Calculated properties

crystal & space group & case & functional & remark & result \\
\hline
wurtzite GaN co-doped with Ca (16.7% of cation sites) and Ti (16.7% of cation sites) & - & (0001)-oriented film at -2% biaxial strain, single Ga32Ca8Ti8N48 special quasirandom structure & HSE06 on r²SCAN+rVV10 geometries & this method missed its lab check & computed VBM–CBM gap (counting any defect levels) 2.57 eV \\
an isolated pair of neutral P and Bi atoms & - & lowest electronic state found, head-on collision, by centre-of-mass energy & scalar-relativistic r²SCAN & not checked against measurements & distance of closest approach at 300 eV 0.853 angstrom; distance of closest approach at 1000 eV 0.608 angstrom; distance of closest approach at 3000 eV 0.4223 angstrom \\
Hf-site Gd at the (011) head-to-tail 90° domain boundary in ferroelectric Pca21 HfO2 & - & (a,c,b) twin with b↔c, q = -1 defect at (0, 0, 0) in nonpolar parent cell coordinates, DW area 74 Å² per defect & PBEsol on r²SCAN+rVV10 geometries & not checked against measurements; the periodic cell distorts the wall's potential step; uncorrected for its images' field, which can attract the wall & absolute energy difference between the two domains 0.001 eV \\
titanium(III) nitride & Fm-3m & free-standing 0.57 nm diameter [110] nanowire, wire stoichiometry Ti4N4, 8 atoms in the 1D unit cell, temperature 300 K, axial current flow & DFT-r2SCAN & not checked against measurements; magnetic here, unlike the bulk, perhaps spuriously & ballistic conductance G with a rigid -0.2 eV shift of the Fermi level 2.58 G₀; ballistic conductance G with a rigid -0.1 eV shift of the Fermi level 2.81 G₀; ballistic conductance G with a rigid +0.1 eV shift of the Fermi level 1.03 G₀; ballistic conductance G with a rigid +0.2 eV shift of the Fermi level 1.01 G₀ \\
SiF3-NHSiH3 cluster model of silicon nitride at the third transition state of NH3-mediated Si–N bond hydrolysis in water & - & 3 further explicit waters, etchant at 1 mol/L, associative path; at this point: H transfer & ωB97M-V/SMD//B3LYP-D4 & - & bond order (Wiberg) of the Si–N linkage to the departing fragment 0.57; IAO partial charge of the central Si 1.99 e; IAO charge on the leaving N -1.03 e \\
decomposition of surface-bound C2H6 to 2 surface-bound CH3 fragments on cobalt/silicon-terminated CoSi(100) & - & - & rev-vdW-DF2 & this method missed its lab check & transition-state energy relative to the adsorbed reactant 2.20 eV; apparent activation energy relative to the gas-phase reactant 1.84 eV \\
rutile TiO2 with 2 Ge for Ti in 8 formula units & - & one quasi-random cell, stress-free, space group Cm, the ideal rutile cell's axes a ≤ b, single domain at 0 K and fixed strain & r²SCAN+rVV10 with PBEsol's Born charges and ε∞ & this method missed its lab check; functionals disagree on whether it's polar; undoped rutile TiO2 comes out much too soft & dielectric constant along b between fields of ±1 MV/cm 154; induced polarization along b at 1 MV/cm (stiffer sense) 13.19 μC/cm2; stored energy density ∫E dP from 0 to 1 MV/cm along b, on the stiffer side of the P–E curve 5.30 J/cm³; induced polarisation along the b axis at 1 MV/cm (softer polarity) 13.93 μC/cm2; charged energy density for a b-axis field of 1 MV/cm with the dielectrically softer polarity 5.37 J/cm³ \\
near-interface Si dangling bond (back bonds: 2 Si, 1 O) in HfO2 on Si(001) & - & 0.6 Å deep in Si, interface 2, bottom Si(001)/HfO2 interface & DFT-HSE06 & one site in one model & net spin moment, q = 0 1 μ_B; d_min of the Si atom (bond to O, q = 0) 1.636 angstrom; partial charge of the silicon atom from intrinsic atomic orbitals, charge state 0 0.52 e; maximum Hirshfeld spin moment on a single atom (Si), charge state 0 0.55 μ_B \\
one S atom on free-standing graphene with a six-atom hole (one ring) whose 6 rim atoms are replaced by O & - & - & r²SCAN+rVV10 & r2SCAN+rVV10 missed the one such barrier measured & relative energy ΔE at the permeation TS (vs. free atom) -0.01 eV \\
cubic boron monoarsenide & - & Co(B) center, overall spin moment 2 μB when the defect charge is 0, 3 μB when it is -1 & DD-r²SCAN & such barriers missed their lab check, and real ones can be far lower & Marcus activation energy for hole capture by the defect in charge state -1 0.33 eV \\
the gas-phase dissociative ionization e⁻ + TeHMe → TeMe⁺ + H + 2 e⁻ & - & - & ωB97M-V//ωB97X-D3(BJ) & not checked against measurements & 0 K thermochemical threshold energy 11.02 eV \\
SiHCl2(ads) → SiCl2(ads) + H(ads) on the W(110) surface & - & - & RPBE//rev-vdW-DF2 & not checked against measurements & reaction energy with each species adsorbed separately 0.01 eV \\